half-Heusler LuPdSb / DFT (LDA) (remark: doubtful: the gap is so narrow that the bands may be inverted) / electron band mass 0.62 m₀
TiNiGe half-Heusler, pressure: 6 GPa / DFT-PBEsol / electron band mass 0.85 m₀